Ibam SiSe2(100) on P212121 BaGeO3(001) / r2SCAN+rVV10 with HSE06 band edges / valence band offset Ev(SiSe2) − Ev(BaGeO3): 0.669 eV / conduction band offset Ec(SiSe2) − Ec(BaGeO3): -2.18 eV
α-SeO2 (100) deposited on orthorhombic ZnSiN2 (010) / r2SCAN+rVV10 with HSE06 band edges / valence band offset Ev(SeO2) − Ev(ZnSiN2): -1.96 eV / conduction band offset Ec(SeO2) − Ec(ZnSiN2): -1.83 eV
R-3m LiCoO2(10-14) on Pnnm FeP2(101) / r2SCAN+rVV10 with HSE06 band edges / valence band offset Ev(LiCoO2) − Ev(FeP2): -1.49 eV / conduction band offset Ec(LiCoO2) − Ec(FeP2): 1.14 eV
cubic MgSe (100) deposited on tetragonal Ca2ZnN2 (001) / r2SCAN+rVV10 with HSE06 band edges / valence band offset Ev(MgSe) − Ev(Ca2ZnN2): -1.63 eV / conduction band offset Ec(MgSe) − Ec(Ca2ZnN2): -0.690 eV
cubic Ge (110) deposited on hexagonal InN (11-20), lattice match 4 / r2SCAN+rVV10 with HSE06 band edges / valence band offset Ev(Ge) − Ev(InN): 1.23 eV / conduction band offset Ec(Ge) − Ec(InN): 1.22 eV
Cmc21 Al4CO4(010) on Pnma SnS(100) / r2SCAN+rVV10 with HSE06 band edges / valence band offset Ev(Al4CO4) − Ev(SnS): -3.69 eV / conduction band offset Ec(Al4CO4) − Ec(SnS): 0.285 eV
trigonal CdAs2O6 (10-12) deposited on orthorhombic Mg2SiO4 (010) / r2SCAN+rVV10 with HSE06 band edges / valence band offset Ev(CdAs2O6) − Ev(Mg2SiO4): -0.111 eV / conduction band offset Ec(CdAs2O6) − Ec(Mg2SiO4): -2.67 eV
orthorhombic Ca2Ge (001) deposited on rhombohedral KPrO2 (10-14) / r2SCAN+rVV10 with HSE06 band edges (remark: 4f levels left out) / valence band offset Ev(Ca2Ge) − Ev(KPrO2): 4.01 eV / conduction band offset Ec(Ca2Ge) − Ec(KPrO2): -0.325 eV
half-Heusler YPtSb (110) deposited on perovskite GdScO3 (001) / r2SCAN+rVV10 with HSE06 band edges (remark: 4f levels left out) / valence band offset Ev(YPtSb) − Ev(GdScO3): 3.65 eV / conduction band offset Ec(YPtSb) − Ec(GdScO3): -1.99 eV
cubic BeS (100) deposited on orthorhombic AlGaN2 (010) [wurtzite (10-10)] / r2SCAN+rVV10 with HSE06 band edges / valence band offset Ev(BeS) − Ev(AlGaN2): 0.449 eV / conduction band offset Ec(BeS) − Ec(AlGaN2): 0.139 eV
Pnnm In4Te3(100) on R-3m La2GeI2(0001) / r2SCAN+rVV10 with HSE06 band edges / valence band offset Ev(In4Te3) − Ev(La2GeI2): 0.405 eV / conduction band offset Ec(In4Te3) − Ec(La2GeI2): 0.236 eV
Fd-3m Ca2Ta2O7(110) on R-3c LaAlO3(11-20) / r2SCAN+rVV10 with HSE06 band edges / valence band offset Ev(Ca2Ta2O7) − Ev(LaAlO3): 1.46 eV / conduction band offset Ec(Ca2Ta2O7) − Ec(LaAlO3): -0.0700 eV